Computed values

Ga2AlSb3 (#44), uniaxial strain ε = +3% along [100] by DFT (PBE) (remark: doubtful: the gap is so narrow that the bands may be crossed or inverted) -> calculated band-gap energy 0.07 eV
C40 niobium disilicide, uniaxial [1-100] strain of +3%, laterally clamped by r2SCAN meta-GGA -> calculated band-gap energy 0.00 eV [observed: unstrained NbSi2 (P6222): band gap = 0 eV (a metal, no gap)]
IrAl (#156) by r2SCAN meta-GGA -> calculated band-gap energy 0.00 eV
SnZnSSe, sheet by LAK -> calculated band-gap energy 0.55 eV
Zn8S7Se (#6), uniaxial strain ε = +1.5% along [010] by HSE06@PBE -> calculated band-gap energy 2.91 eV
NaCuCl2 (P4/mmm) by AM05 -> calculated band-gap energy 0.29 eV
MgCd2S3 (#156) by HSE06@PBE -> calculated band-gap energy 2.54 eV
ScSbSeTe2, sheet by HSE06 hybrid DFT -> calculated band-gap energy 1.29 eV
Mn2FeNi3 (#47), uniaxial strain ε = -1% along [100] by DFT (PBEsol) -> calculated band-gap energy 0.00 eV
Mo2SeTe3 (#156), ε_biax = +2.4% in the (0001) plane by DFT-LDA -> calculated band-gap energy 0.26 eV
tetragonal perovskite strontium hafnate, uniaxial strain ε = +1.5% along [100] by r²SCAN+rVV10 -> calculated band-gap energy 4.49 eV [observed: unstrained SrHfO3 (cubic perovskite, Pm-3m): band gap = 6.1 eV]
Ti3Co2NiSi3 (Amm2), +3% uniaxial strain along [100], other dimensions held by DFT (PBE) -> calculated band-gap energy 0.00 eV
HfPtSe4 (#10) by PBE+D3(BJ) (remark: doubtful: the gap is so narrow that the bands may be crossed or inverted) -> calculated band-gap energy 0.05 eV
RbYCr2O6 (#123) by DFT (PBEsol) -> calculated band-gap energy 0.00 eV
Ni2Al (P-3m1), +4.5% uniaxial strain along [11-20] by AM05 -> calculated band-gap energy 0.00 eV
Rh2O3 (R-3c), +2% biaxial strain in the (0001) plane by DFT (PBEsol) -> calculated band-gap energy 0.36 eV [observed: unstrained Rh2O3 (Rh2O3-I, corundum, R-3c): optical gap = 1.22 eV (indirect, weak transition near 830 nm, reflectance)]